NiRh4Ir2Pt2 (space group C2/m) by r2SCAN -> Ni 3d PDOS at EF (states/eV/Ni atom) 1.22, Rh 4d PDOS at EF (states/eV/Rh atom) 1.16, Ir 5d PDOS at EF (states/eV/Ir atom) 1.27, Pt 5d PDOS at EF (states/eV/Pt atom) 0.69
Ti5Co6In (space group Cmmm) by r2SCAN -> Ti 3d PDOS at EF (states/eV/Ti atom) 0.48, Co 3d PDOS at EF (states/eV/Co atom) 0.14, In 5s PDOS at EF (states/eV/In atom) 0.012, In 5p PDOS at EF (states/eV/In atom) 0.24
AgRh2Se4 (space group Fd-3m) by r2SCAN -> Ag 4d PDOS at EF (states/eV/Ag atom) 0.33, Rh 4d PDOS at EF (states/eV/Rh atom) 0.67, Se 4p PDOS at EF (states/eV/Se atom) 0.84
La7SnCl12 (space group R-3) by r2SCAN+rVV10 -> La 5d PDOS at EF (states/eV/La atom) 0.18, La 4f PDOS at EF (states/eV/La atom) 0.049, Sn 5s PDOS at EF (states/eV/Sn atom) 0.002, Sn 5p PDOS at EF (states/eV/Sn atom) 0.052, Cl 3p PDOS at EF (states/eV/Cl atom) 0.006
Sc2HfAlN (space group P4/mmm) by r2SCAN -> Sc 3d PDOS at EF (states/eV/Sc atom) 0.69, Hf 5d PDOS at EF (states/eV/Hf atom) 0.81, Al 3p PDOS at EF (states/eV/Al atom) 0.034, N 2p PDOS at EF (states/eV/N atom) 0.049
Sc5In6 (space group Immm) by r2SCAN -> Sc 3d PDOS at EF (states/eV/Sc atom) 0.97, In 5s PDOS at EF (states/eV/In atom) 0.030, In 5p PDOS at EF (states/eV/In atom) 0.23
YFeSb2 (space group P4/nmm) by r2SCAN -> Y 4d PDOS at EF (states/eV/Y atom) 0.18, Fe 3d PDOS at EF (states/eV/Fe atom) 0.69, Sb 5s PDOS at EF (states/eV/Sb atom) 0.027, Sb 5p PDOS at EF (states/eV/Sb atom) 0.20
NiV2S6 (space group C2/m) by r2SCAN+rVV10 -> Ni 3d PDOS at EF (states/eV/Ni atom) 0.25, V 3d PDOS at EF (states/eV/V atom) 0.41, S 3p PDOS at EF (states/eV/S atom) 0.087
Ni3Sn-type LaAl3 (space group P63/mmc) by r2SCAN -> La 5d PDOS at EF (states/eV/La atom) 0.51, La 4f PDOS at EF (states/eV/La atom) 0.068, Al 3p PDOS at EF (states/eV/Al atom) 0.22
Nb5Si2Sb (space group I4/mcm) by r2SCAN -> Nb 4d PDOS at EF (states/eV/Nb atom) 0.70, Si 3p PDOS at EF (states/eV/Si atom) 0.082, Sb 5s PDOS at EF (states/eV/Sb atom) 0.010, Sb 5p PDOS at EF (states/eV/Sb atom) 0.069
BaRh4B4 (space group P42/n) by r2SCAN -> Ba 5d PDOS at EF (states/eV/Ba atom) 0.37, Rh 4d PDOS at EF (states/eV/Rh atom) 0.68, B 2p PDOS at EF (states/eV/B atom) 0.28
ScPtCu4 (space group F-43m) by r2SCAN -> Sc 3d PDOS at EF (states/eV/Sc atom) 1.53, Pt 5d PDOS at EF (states/eV/Pt atom) 0.17, Cu 3d PDOS at EF (states/eV/Cu atom) 0.24